Cd5S2Se2Te (R3m) by PET-MAD-S 1.6 (machine-learned potential) => GH 15.89 GPa, Hill-averaged Young's modulus 43.05 GPa, single-crystal elastic constant C11 72.05 GPa, single-crystal elastic constant C12 41.28 GPa, single-crystal elastic constant C13 34.49 GPa, single-crystal elastic constant C33 79.52 GPa
AlInAg2O2Se2 (P1, No. 1) by MACE-MPA-0 (machine-learned potential) => GH 14.18 GPa, Hill-averaged Young's modulus 37.33 GPa, νH 0.316, polycrystalline P-wave velocity 3.130 km/s, transverse wave speed cT in a polycrystalline solid 1.623 km/s, θD^el 195.7 K
Cd5HgSe2Te4 (P3m1, No. 156) by DFT (PBEsol) => GH 13.57 GPa, Hill-averaged Young's modulus 36.90 GPa, single-crystal elastic constant C11 62.66 GPa, single-crystal elastic constant C12 37.00 GPa, single-crystal elastic constant C13 30.65 GPa, single-crystal elastic constant C33 72.10 GPa
potassium metatitanate (Imm2, No. 44) by PET-MAD-S 1.6 (machine-learned potential) => GH 26.08 GPa, Hill-averaged Young's modulus 68.49 GPa, νH 0.313, polycrystalline P-wave velocity 5.569 km/s, transverse wave speed cT in a polycrystalline solid 2.906 km/s, θD^el 387.4 K
CdCsSbCl6 (P312, No. 149) by DFT (PBEsol) => GH 4.57 GPa, Hill-averaged Young's modulus 12.37 GPa, single-crystal elastic constant C11 25.15 GPa, single-crystal elastic constant C12 15.77 GPa, single-crystal elastic constant C13 10.39 GPa
Sc4TiNbIn6 (I4/mmm) by PET-OMat-S (machine-learned potential) => GH 46.00 GPa, Hill-averaged Young's modulus 115.9 GPa, single-crystal elastic constant C11 122.2 GPa, single-crystal elastic constant C12 63.19 GPa, single-crystal elastic constant C13 52.98 GPa, single-crystal elastic constant C33 141.8 GPa
MgCd4Se5 (I-4m2, No. 119) by PET-OMAD-S (machine-learned potential) => GH 13.97 GPa, Hill-averaged Young's modulus 38.31 GPa, single-crystal elastic constant C11 73.05 GPa, single-crystal elastic constant C12 32.30 GPa, single-crystal elastic constant C13 44.31 GPa, single-crystal elastic constant C33 59.21 GPa
Al5Ag (P2/m, No. 10) by EAM (force field) => GH 27.10 GPa, Hill-averaged Young's modulus 73.95 GPa, νH 0.364, polycrystalline P-wave velocity 5.608 km/s, transverse wave speed cT in a polycrystalline solid 2.591 km/s, θD^el 340.4 K